Calculated properties

crystal & symmetry & functional & remark & energy of mixing from Cu and Co in the Fm-3m structure [meV/atom] \\
\hline
CoCu & P4/mmm, No. 123 & PBEsol & doubtful: the cell and its end members may not have kept one structure & 175.8 \\